DFT results

CaAu2Zn2Ga (P-3m1) by DFT (r2SCAN) → mean atoms-in-molecules (AIM) charge on Ca 1.45 e, mean atoms-in-molecules (AIM) charge on Au -1.12 e, mean atoms-in-molecules (AIM) charge on Zn 0.25 e, mean atoms-in-molecules (AIM) charge on Ga 0.29 e
AuZnGe (#216) by DFT (r2SCAN) → mean atoms-in-molecules (AIM) charge on Au -0.91 e, mean atoms-in-molecules (AIM) charge on Zn 0.60 e, mean atoms-in-molecules (AIM) charge on Ge 0.31 e
TlIn2I3 (P21/m) by r2SCAN+rVV10 → mean atoms-in-molecules (AIM) charge on Tl 0.56 e, mean atoms-in-molecules (AIM) charge on In 0.61 e, mean atoms-in-molecules (AIM) charge on I -0.59 e
AuGe₃Te₄ (#38) by r2SCAN+rVV10 → mean atoms-in-molecules (AIM) charge on Au -0.20 e, mean atoms-in-molecules (AIM) charge on Ge 0.37 e, mean atoms-in-molecules (AIM) charge on Te -0.23 e
Ca5ZnGa4 (P4/mmm) by DFT (r2SCAN) → mean atoms-in-molecules (AIM) charge on Ca 1.30 e, mean atoms-in-molecules (AIM) charge on Zn -1.22 e, mean atoms-in-molecules (AIM) charge on Ga -1.32 e
KBr₂F₁₁ (#140) by DFT (r2SCAN) → mean atoms-in-molecules (AIM) charge on K 0.94 e, mean atoms-in-molecules (AIM) charge on Br 2.51 e, mean atoms-in-molecules (AIM) charge on F -0.54 e
La₂PtAs (#63) by r2SCAN+rVV10 → mean atoms-in-molecules (AIM) charge on La 1.58 e, mean atoms-in-molecules (AIM) charge on Pt -1.50 e, mean atoms-in-molecules (AIM) charge on As -1.66 e
YRh2B2 (Fddd) by DFT (r2SCAN) → mean atoms-in-molecules (AIM) charge on Y 1.83 e, mean atoms-in-molecules (AIM) charge on Rh -0.75 e, mean atoms-in-molecules (AIM) charge on B -0.17 e
Ba₂AuIn (#123) by DFT (r2SCAN) → mean atoms-in-molecules (AIM) charge on Ba 1.16 e, mean atoms-in-molecules (AIM) charge on Au -1.23 e, mean atoms-in-molecules (AIM) charge on In -1.10 e
Cr₃CoP₄ (#6) by DFT (r2SCAN) → mean atoms-in-molecules (AIM) charge on Cr 0.98 e, mean atoms-in-molecules (AIM) charge on Co 0.29 e, mean atoms-in-molecules (AIM) charge on P -0.81 e
Pt₂CuB (#63) by DFT (r2SCAN) → mean atoms-in-molecules (AIM) charge on Pt -0.35 e, mean atoms-in-molecules (AIM) charge on Cu 0.35 e, mean atoms-in-molecules (AIM) charge on B 0.35 e
La₂CuGe₆ (#38) by DFT (r2SCAN) → mean atoms-in-molecules (AIM) charge on La 1.45 e, mean atoms-in-molecules (AIM) charge on Cu -0.28 e, mean atoms-in-molecules (AIM) charge on Ge -0.44 e
ZnGa₈Al₆ (#147) by DFT (r2SCAN) → mean atoms-in-molecules (AIM) charge on Zn -1.02 e, mean atoms-in-molecules (AIM) charge on Ga -0.66 e, mean atoms-in-molecules (AIM) charge on Al 1.06 e
USnS₄ (#12) by r2SCAN+rVV10 → mean atoms-in-molecules (AIM) charge on U 2.14 e, mean atoms-in-molecules (AIM) charge on Sn 1.19 e, mean atoms-in-molecules (AIM) charge on S -0.83 e
NiAgZn₄ (#12) by DFT (r2SCAN) → mean atoms-in-molecules (AIM) charge on Ni -0.32 e, mean atoms-in-molecules (AIM) charge on Ag -0.30 e, mean atoms-in-molecules (AIM) charge on Zn 0.16 e
PtGeSi (P21/c) by DFT (r2SCAN) → mean atoms-in-molecules (AIM) charge on Pt -1.40 e, mean atoms-in-molecules (AIM) charge on Ge 0.37 e, mean atoms-in-molecules (AIM) charge on Si 1.03 e
Ti₂Cr₄Al₃C₃ (#15) by DFT (r2SCAN) → mean atoms-in-molecules (AIM) charge on Ti 1.46 e, mean atoms-in-molecules (AIM) charge on Cr 0.62 e, mean atoms-in-molecules (AIM) charge on Al -0.13 e, mean atoms-in-molecules (AIM) charge on C -1.67 e
In5Sb (Cmmm) by DFT (r2SCAN) → mean atoms-in-molecules (AIM) charge on In 0.08 e, mean atoms-in-molecules (AIM) charge on Sb -0.38 e
K₃PbIn₃I₈ (#166) by r2SCAN+rVV10 → mean atoms-in-molecules (AIM) charge on K 0.82 e, mean atoms-in-molecules (AIM) charge on Pb 1.02 e, mean atoms-in-molecules (AIM) charge on In 0.65 e, mean atoms-in-molecules (AIM) charge on I -0.68 e
SrLaAl (P63/mmc) by DFT (r2SCAN) → mean atoms-in-molecules (AIM) charge on Sr 1.12 e, mean atoms-in-molecules (AIM) charge on La 0.92 e, mean atoms-in-molecules (AIM) charge on Al -2.04 e
Li₂CaUF₈ (#82) by r2SCAN+U → mean atoms-in-molecules (AIM) charge on Li 0.92 e, mean atoms-in-molecules (AIM) charge on Ca 1.70 e, mean atoms-in-molecules (AIM) charge on U 2.91 e, mean atoms-in-molecules (AIM) charge on F -0.81 e
Ni₂AuIn (#119) by DFT (r2SCAN) → mean atoms-in-molecules (AIM) charge on Ni 0.00 e, mean atoms-in-molecules (AIM) charge on Au -0.71 e, mean atoms-in-molecules (AIM) charge on In 0.72 e
FeNb3Se8S2 (Pm) by r2SCAN+rVV10 → mean atoms-in-molecules (AIM) charge on Fe 0.94 e, mean atoms-in-molecules (AIM) charge on Nb 1.68 e, mean atoms-in-molecules (AIM) charge on Se -0.52 e, mean atoms-in-molecules (AIM) charge on S -0.89 e
Y₆CoCl₁₀ (#2) by r2SCAN+rVV10 → mean atoms-in-molecules (AIM) charge on Y 1.79 e, mean atoms-in-molecules (AIM) charge on Co -2.78 e, mean atoms-in-molecules (AIM) charge on Cl -0.80 e